Computed values

Hf5TiN5 (space group C2/m), (20-1) surface | DFT-r2SCAN | surface energy: 1.7 J/m^2
rhombohedral MnSi15N32(3-2-12) surface (space group R-3) | DFT-r2SCAN | surface energy: 3.1 J/m^2
LiNbO3-type ZnSnO3 (space group R3c), (11-26) surface | DFT-PBEsol (remark: may be polar) | surface energy: 1.5 J/m^2
monoclinic Zr2Hf2N3(31-1) surface (space group C2/m) | r2SCAN+rVV10 | surface energy: 1.9 J/m^2
Ag2CdSiS4 (space group Pc), (110) surface | DFT-r2SCAN | surface energy: 0.3 J/m^2
cubic AlNi2Sc(110) surface (space group Fm-3m), spin-unpolarized | DFT-r2SCAN | surface energy: 1.6 J/m^2
orthorhombic InZn2Zr2(151) surface (space group Cmmm) | DFT-r2SCAN | surface energy: 1.8 J/m^2
tetragonal PtSrGe3(112) surface (space group I4mm) | DFT-r2SCAN | surface energy: 0.8 J/m^2
orthorhombic IrMo2B2(210) surface (space group Pnnm) | DFT-r2SCAN | surface energy: 3.1 J/m^2
monoclinic PaBi3Y12O28(100) surface (space group C2/m) | DFT-r2SCAN | surface energy: 1.1 J/m^2
monoclinic GaRh2Sr2(20-1) surface (space group C2/c) | r2SCAN+rVV10 | surface energy: 1.0 J/m^2
tetragonal RuLa5Te4(310) surface (space group I4/m) | r2SCAN+rVV10 | surface energy: 0.6 J/m^2
Mg3Al4Mo(HPO4)4(PO4)4·8H2O (space group P1), (1-11) surface | DFT-r2SCAN (remark: perhaps lowered by a distortion) | surface energy: 0.6 J/m^2
tetragonal CdCu2Y2(201) surface (space group P4/mbm) | DFT-r2SCAN | surface energy: 1.1 J/m^2
Cu2HgSnTe3Se (space group Cm), (10-1) surface | r2SCAN+rVV10 | surface energy: 0.5 J/m^2
Au3(NO2)4(NO3)16As (space group P-1), (010) surface | r2SCAN+rVV10 (remark: perhaps lowered by a distortion) | surface energy: 0.2 J/m^2
Pb2CdBr6 (space group P-3), (01-12) surface | r2SCAN+rVV10 (remark: perhaps lowered by a distortion) | surface energy: 0.2 J/m^2
cubic ZrLa3O(100) surface (space group Pm-3m) | r2SCAN+rVV10 | surface energy: 1.1 J/m^2
tetragonal GaBe2Hf2(001) surface (space group P4/mbm) | DFT-r2SCAN | surface energy: 2.4 J/m^2
tetragonal Ir2FeTh(201) surface (space group P4/mmm) | DFT-r2SCAN | surface energy: 1.3 J/m^2
CuHg2GaSe4 (space group I-4), (110) surface | DFT-r2SCAN | surface energy: 0.3 J/m^2
cubic Al5CuO8(100) surface (space group F-43m) | r2SCAN+rVV10 | surface energy: 1.2 J/m^2
tetragonal Cu3Pd4Si(116) surface (space group I4/mmm) | DFT-r2SCAN | surface energy: 1.6 J/m^2
MgZrN2 (space group P3m1), (11-20) surface | DFT-r2SCAN | surface energy: 1.9 J/m^2
trigonal SrSi4O9(20-21) surface (space group P321) | DFT-r2SCAN | surface energy: 1.3 J/m^2
monoclinic Nb2Hf2C3(101) surface (space group C2/m) | DFT-r2SCAN | surface energy: 2.2 J/m^2
tetragonal CaS3(111) surface (space group P-42_1m) | DFT-r2SCAN | surface energy: 0.3 J/m^2
monoclinic GeSi2Se6(11-1) surface (space group C2/c) | r2SCAN+rVV10 | surface energy: 0.4 J/m^2
ZrPtGa (space group Pnma), (101) surface | DFT-r2SCAN | surface energy: 1.6 J/m^2
tetragonal Nb7Ti(114) surface (space group I4/mmm) | DFT-PBEsol | surface energy: 2.2 J/m^2
tetragonal Ta4N5(130) surface (space group I4/m) | DFT-r2SCAN | surface energy: 1.6 J/m^2
SrAg9Zn2 (space group I41/amd), (001) surface | DFT-PBEsol | surface energy: 1.0 J/m^2